Computed values

When the (101) facet of PbZn$_2$O$_4$ (Imma) is calculated with DFT-r2SCAN, the valence band maximum below the vacuum level is 5.81 eV.
We ran DFT-r2SCAN on the (010) facet of Be$_3$Al$_6$GeSi$_2$N$_{12}$ (Pc) and found that its valence band maximum below the vacuum level is 5.71 eV.
When the (010) surface of MgZn2Se3 (Imm2) is calculated with DFT-r2SCAN, the valence band maximum below the vacuum level is 6.34 eV.
We ran r2SCAN+rVV10 on the (001) facet of AgHg$_2$GaTe$_4$ (I$\bar{4}$2m) and found that its valence band maximum below the vacuum level is 5.25 eV.
We ran r2SCAN+U on the (001) facet of Cu$_2$NiCl$_6$ (C2/m) and found that its valence band maximum below the vacuum level is 7.37 eV.
We ran DFT-r2SCAN on the (201) facet of strontium peroxide (SrO$_2$) (Immm) and found that its valence band maximum below the vacuum level is 3.97 eV.
We ran DFT-r2SCAN on the (10$\bar{1}$1) facet of (NH$_4$)$_3$Ta$_3$Cl$_{10}$ (R$\bar{3}$m) and found that its valence band maximum below the vacuum level is 4.17 eV.
When the (20$\bar{1}$) facet of SrCa$_2$Fe$_6$As$_6$ (C2/m) is calculated with DFT-r2SCAN, the valence band maximum below the vacuum level is 1.61 eV.
We ran DFT-r2SCAN on the (100) facet of GaAl$_2$V$_3$O$_{12}$ (I$\bar{4}$) and found that its valence band maximum below the vacuum level is 8.38 eV.
We ran DFT-PBEsol on the (001) surface of ZnGa2S4 (P-42m) and found that its valence band maximum below the vacuum level is 5.20 eV.
When the (010) facet of K$_5$SiP$_3$ (P2$_1$/c) is calculated with DFT-r2SCAN, the valence band maximum below the vacuum level is 1.63 eV.
We ran DFT-r2SCAN on the (101) facet of lithium scandate (LiScO$_2$) (Pnma) and found that its valence band maximum below the vacuum level is 4.84 eV.
We ran r2SCAN+rVV10 on the (11$\bar{2}$4) facet of barium chloride (BaCl$_2$) (P6$_3$/mmc) and found that its valence band maximum below the vacuum level is 6.78 eV.
We ran DFT-r2SCAN on the (001) facet of BaBe$_2$N$_2$ (I4/mcm) and found that its valence band maximum below the vacuum level is 1.23 eV.
When the (100) facet of CuAs$_2$ (P2$_1$/c) is calculated with DFT-r2SCAN, the valence band maximum below the vacuum level is 4.35 eV.
We ran DFT-r2SCAN on the (100) facet of K$_2$Se$_2$O$_7$ (C2/c) and found that its valence band maximum below the vacuum level is 7.35 eV.
When HgSe (F-43m) is measured, the ionisation energy is 5.8 eV (photoelectric threshold). When the (100) facet of mercury selenide (HgSe) (P4$_2$/mnm) is calculated with r2SCAN+rVV10, the valence band maximum below the vacuum level is 5.52 eV.
We ran DFT-r2SCAN on the (100) surface of Cs4SiI3 (I-43m) and found that its valence band maximum below the vacuum level is 2.60 eV.
We ran DFT-r2SCAN on the (10$\bar{1}$0) facet of Li$_2$Fe$_2$Ru$_2$O$_9$ (P$\bar{3}$c1) and found that its valence band maximum below the vacuum level is 5.51 eV.
When the (0001) facet of NaInSnSb (R$\bar{3}$m) is calculated with r2SCAN+rVV10, the valence band maximum below the vacuum level is 2.44 eV.
We ran DFT-r2SCAN on the (11$\bar{2}$0) facet of cesium iodate (CsIO$_3$) (R3m) and found that its valence band maximum below the vacuum level is 6.44 eV.
We ran r2SCAN+rVV10 on the (010) facet of CsBa$_3$PbBi (Pmc2$_1$) and found that its valence band maximum below the vacuum level is 1.63 eV.
We ran DFT-r2SCAN on the (130) facet of Sr$_3$C$_4$Te (Immm) and found that its valence band maximum below the vacuum level is 4.42 eV.
When the (112) surface of CaAg2F8 (P4/mcc) is calculated with DFT-r2SCAN, the valence band maximum below the vacuum level is 9.17 eV.
We ran DFT-r2SCAN on the (110) facet of chalcopyrite silver aluminum telluride and found that its valence band maximum below the vacuum level is 5.62 eV.
When the (001) facet of K$_3$TiTe$_3$ (Cmce) is calculated with r2SCAN+rVV10, the valence band maximum below the vacuum level is 2.93 eV.
We ran DFT-r2SCAN on the (110) facet of YCuZrS$_4$ (Imma) and found that its valence band maximum below the vacuum level is 5.31 eV.
When the (11$\bar{2}$0) facet of nitrogen dioxide (NO$_2$) (R$\bar{3}$) is calculated with r2SCAN+rVV10, the valence band maximum below the vacuum level is 7.28 eV.
We ran r2SCAN+rVV10 on the (01-18) surface of BaIn2BiSb (R-3m) and found that its valence band maximum below the vacuum level is 3.84 eV.
When the (001) facet of KLiHgGe (P2$_1$/m) is calculated with DFT-r2SCAN, the valence band maximum below the vacuum level is 3.02 eV.
We ran DFT-r2SCAN on the (10$\bar{1}$1) facet of Ge$_2$TeO$_6$ (P$\bar{3}$1m) and found that its valence band maximum below the vacuum level is 6.32 eV.
When the (0001) facet of molybdenum(III) oxide (Mo$_2$O$_3$) (R$\bar{3}$c) is calculated with r2SCAN+U, the valence band maximum below the vacuum level is 4.65 eV.